Computed values

r2SCAN on HSE06 geometries gives Hg_Ga in monoclinic gallium oxide (charge +1, spin 1, on the Ga site with 6 O at a mean 2.00 Å, about Cs symmetry) a net spin on all the Ga atoms of -0.01 electrons, a net spin on all the Hg atoms of 0.41 electrons and a net spin on all the O atoms of 1.60 electrons.

PBEsol on HSE06 geometries predicts that Mn on Ga's site next to Sc on Ga's site in wurtzite GaN (space group P63mc) (charge 0, spin 2, about Cs symmetry) has a net spin on all the Ga atoms of 0.15 electrons, a net spin on all the Mn atoms of 3.52 electrons, a net spin on all the N atoms of 0.32 electrons and a net spin on all the Sc atoms of 0.02 electrons.